Computed values

ordered Mg3In0.5Al0.5 [#123]
functional: PET-MAD-S 1.6 (machine-learned potential)
elastic constant C44: 28.59 GPa
Poisson's ratio (Hill average): 0.259

Ca3AuIn3Ge2 [#189]
functional: PET-MAD-S 1.6 (machine-learned potential)
elastic constant C44: 41.59 GPa
Poisson's ratio (Hill average): 0.217
longitudinal speed of sound in a polycrystal: 4.095 km/s
transverse speed of sound in a polycrystal: 2.462 km/s
elastic Debye temperature: 283.0 K

Pt4AuCu [P4/mmm]
functional: EAM (force field)
elastic constant C44: 55.81 GPa
Poisson's ratio (Hill average): 0.395
longitudinal speed of sound in a polycrystal: 3.758 km/s
transverse speed of sound in a polycrystal: 1.564 km/s
elastic Debye temperature: 215.1 K

Hf2C [P-3m1]
functional: PET-OMat-S (machine-learned potential)
elastic constant C44: 14.59 GPa
Poisson's ratio (Hill average): 0.347
longitudinal speed of sound in a polycrystal: 4.119 km/s
transverse speed of sound in a polycrystal: 1.994 km/s
elastic Debye temperature: 261.7 K

Ru5Ir3AgCu [#156]
functional: PET-OMat-S (machine-learned potential)
elastic constant C44: 81.05 GPa
Poisson's ratio (Hill average): 0.298

melilite-type Sr2CdGe2OS6
functional: SevenNet-0 (machine-learned potential)
elastic constant C44: 11.45 GPa
highest zone-centre vibration of the computed cell: 605.2 cm⁻¹
Poisson's ratio (Hill average): 0.329
longitudinal speed of sound in a polycrystal: 3.989 km/s
transverse speed of sound in a polycrystal: 2.012 km/s
elastic Debye temperature: 229.8 K

FeCo3 [#164]
functional: MEAM (force field)
elastic constant C44: 63.80 GPa
Poisson's ratio (Hill average): 0.328
longitudinal speed of sound in a polycrystal: 5.871 km/s
transverse speed of sound in a polycrystal: 2.968 km/s
elastic Debye temperature: 442.5 K

Nb5W2 [#139]
functional: PET-OMat-S (machine-learned potential)
elastic constant C44: 12.75 GPa
Poisson's ratio (Hill average): 0.431
longitudinal speed of sound in a polycrystal: 4.605 km/s
transverse speed of sound in a polycrystal: 1.601 km/s
elastic Debye temperature: 208.3 K

Zr3MoAl2N2 [#156]
functional: PET-OMat-S (machine-learned potential)
elastic constant C44: 104.9 GPa
Poisson's ratio (Hill average): 0.245
longitudinal speed of sound in a polycrystal: 6.495 km/s
transverse speed of sound in a polycrystal: 3.774 km/s
elastic Debye temperature: 497.5 K

Fe15GaGe4 [#123]
functional: SevenNet-l3i5 (machine-learned potential)
elastic constant C44: 63.55 GPa
Poisson's ratio (Hill average): 0.378

PtPd4Au4 [I4/mmm]
functional: EAM (force field)
elastic constant C44: 56.15 GPa
highest zone-centre vibration of the computed cell: 166.3 cm⁻¹
Poisson's ratio (Hill average): 0.398
longitudinal speed of sound in a polycrystal: 3.712 km/s
transverse speed of sound in a polycrystal: 1.530 km/s
elastic Debye temperature: 205.8 K

LaCuCoP2 [I-4m2]
functional: MACE-MPA-0 (machine-learned potential)
remark: doubtful: it relaxed to a cell whose proportions differ from the given one's by over 8%
elastic constant C44: 45.10 GPa
Poisson's ratio (Hill average): 0.322
longitudinal speed of sound in a polycrystal: 4.890 km/s
transverse speed of sound in a polycrystal: 2.508 km/s
elastic Debye temperature: 329.3 K

WPt12Cu3 [#123]
functional: EAM (force field)
elastic constant C44: 84.94 GPa
Poisson's ratio (Hill average): 0.380

NbAlC [#129]
functional: PET-OMAD-S (machine-learned potential)
remark: doubtful: the cell is unstable against strain in DFT
elastic constant C44: 64.25 GPa
Poisson's ratio (Hill average): 0.275
longitudinal speed of sound in a polycrystal: 6.847 km/s
transverse speed of sound in a polycrystal: 3.814 km/s
elastic Debye temperature: 538.6 K

Ru2Co2NiAl5 [#166]
functional: SevenNet-l3i5 (machine-learned potential)
elastic constant C44: 66.70 GPa
Poisson's ratio (Hill average): 0.343
longitudinal speed of sound in a polycrystal: 6.502 km/s
transverse speed of sound in a polycrystal: 3.179 km/s
elastic Debye temperature: 458.6 K

MnAl6Si2 [#189]
functional: SevenNet-0 (machine-learned potential)
elastic constant C44: 17.13 GPa
Poisson's ratio (Hill average): 0.405
longitudinal speed of sound in a polycrystal: 5.362 km/s
transverse speed of sound in a polycrystal: 2.147 km/s
elastic Debye temperature: 290.5 K

MgZn2F6 [#162]
functional: SevenNet-0 (machine-learned potential)
elastic constant C44: 48.36 GPa
Poisson's ratio (Hill average): 0.316
longitudinal speed of sound in a polycrystal: 5.789 km/s
transverse speed of sound in a polycrystal: 3.002 km/s
elastic Debye temperature: 441.1 K

Sc3CuZn3Si2 [#189]
functional: SevenNet-l3i5 (machine-learned potential)
elastic constant C44: 53.35 GPa
Poisson's ratio (Hill average): 0.333
longitudinal speed of sound in a polycrystal: 5.530 km/s
transverse speed of sound in a polycrystal: 2.767 km/s
elastic Debye temperature: 363.4 K

ordered Mg0.5Cd0.25Hg0.25Se [#82]
functional: PET-OMAD-S (machine-learned potential)
elastic constant C44: 19.20 GPa
highest zone-centre vibration of the computed cell: 282.6 cm⁻¹
Poisson's ratio (Hill average): 0.375
longitudinal speed of sound in a polycrystal: 3.563 km/s
transverse speed of sound in a polycrystal: 1.594 km/s
elastic Debye temperature: 177.9 K

Ru2Ir2CuAl3 [#166]
functional: PET-OMAD-S (machine-learned potential)
elastic constant C44: 90.23 GPa
Poisson's ratio (Hill average): 0.297
longitudinal speed of sound in a polycrystal: 5.553 km/s
transverse speed of sound in a polycrystal: 2.984 km/s
elastic Debye temperature: 420.9 K

Pt3Ni5 [#123]
functional: MEAM (force field)
elastic constant C44: 99.36 GPa
Poisson's ratio (Hill average): 0.355
longitudinal speed of sound in a polycrystal: 4.599 km/s
transverse speed of sound in a polycrystal: 2.181 km/s
elastic Debye temperature: 313.6 K

Ni2Cu4Al [#160]
functional: EAM (force field)
elastic constant C44: 28.06 GPa
Poisson's ratio (Hill average): 0.326
longitudinal speed of sound in a polycrystal: 4.383 km/s
transverse speed of sound in a polycrystal: 2.229 km/s
elastic Debye temperature: 323.6 K

Ba3MoO6 [#148]
functional: r2SCAN
elastic constant C44: 16.58 GPa
Poisson's ratio (Hill average): 0.383
longitudinal speed of sound in a polycrystal: 4.620 km/s
transverse speed of sound in a polycrystal: 2.010 km/s
elastic Debye temperature: 256.0 K

Ga2Al5N7 [#160]
functional: MACE-MPA-0+D3(BJ) (machine-learned potential)
elastic constant C44: 97.76 GPa
Poisson's ratio (Hill average): 0.260
Vickers hardness (empirical estimate): 16.97 GPa

Hf2TiGe2 [#127]
functional: PET-OMat-S (machine-learned potential)
elastic constant C44: 105.3 GPa
highest zone-centre vibration of the computed cell: 271.1 cm⁻¹
Poisson's ratio (Hill average): 0.260
longitudinal speed of sound in a polycrystal: 4.811 km/s
transverse speed of sound in a polycrystal: 2.739 km/s
elastic Debye temperature: 345.3 K

Ba2TeH2 [#139]
functional: PET-OMAD-S (machine-learned potential)
elastic constant C44: 16.37 GPa
Poisson's ratio (Hill average): 0.220
longitudinal speed of sound in a polycrystal: 3.431 km/s
transverse speed of sound in a polycrystal: 2.056 km/s
elastic Debye temperature: 229.5 K

IrAlO4 [#109]
functional: MACE-MPA-0 (machine-learned potential)
elastic constant C44: 90.99 GPa
highest zone-centre vibration of the computed cell: 650.8 cm⁻¹
Poisson's ratio (Hill average): 0.309
longitudinal speed of sound in a polycrystal: 6.141 km/s
transverse speed of sound in a polycrystal: 3.228 km/s
elastic Debye temperature: 497.3 K

MgSc2B6 [#191]
functional: PET-OMat-S (machine-learned potential)
elastic constant C44: 144.1 GPa
Poisson's ratio (Hill average): 0.124
longitudinal speed of sound in a polycrystal: 10.99 km/s
transverse speed of sound in a polycrystal: 7.204 km/s
elastic Debye temperature: 1094 K

NiAgCu2 [#160]
functional: MACE-MPA-0 (machine-learned potential)
elastic constant C44: 33.13 GPa
Poisson's ratio (Hill average): 0.347
longitudinal speed of sound in a polycrystal: 4.468 km/s
transverse speed of sound in a polycrystal: 2.161 km/s
elastic Debye temperature: 304.5 K

Cs3Ag3As2 [#166]
functional: PET-MAD-S 1.6+D3(BJ) (machine-learned potential)
elastic constant C44: 9.82 GPa
Poisson's ratio (Hill average): 0.340
longitudinal speed of sound in a polycrystal: 2.421 km/s
transverse speed of sound in a polycrystal: 1.192 km/s
elastic Debye temperature: 125.3 K

LaIrAs2 [#166]
functional: PBEsol
elastic constant C44: 77.69 GPa
Poisson's ratio (Hill average): 0.280
longitudinal speed of sound in a polycrystal: 4.619 km/s
transverse speed of sound in a polycrystal: 2.552 km/s
elastic Debye temperature: 312.0 K

BaCu2P2 [#129]
functional: MACE-MPA-0 (machine-learned potential)
elastic constant C44: 45.93 GPa
Poisson's ratio (Hill average): 0.295
longitudinal speed of sound in a polycrystal: 4.435 km/s
transverse speed of sound in a polycrystal: 2.393 km/s
elastic Debye temperature: 300.3 K